With hybrid DFT (HSE06), we obtain for the (110) surface plane of Ag2In3Bi (Fmm2, orthorhombic) (7.4 Å thick layer) a work function of 3.80 eV.